DFT results

compound & space group & method & VRH shear modulus G [GPa] & Hill-averaged Young's modulus [GPa] & VRH Poisson's ratio & polycrystalline longitudinal elastic wave velocity v$_{l}$ [km s⁻¹] & shear sound speed (polycrystalline) [km s⁻¹] & Debye temperature from elastic wave velocities [K] \\
\hline
monoclinic ordered Si$_{2.5}$Ge$_{0.5}$P$_{4}$ & Cc, No. 9 & PET-MAD-S 1.6 (machine-learned potential) & 36.23 & 91.19 & 0.259 & 6.522 & 3.722 & 447.1 \\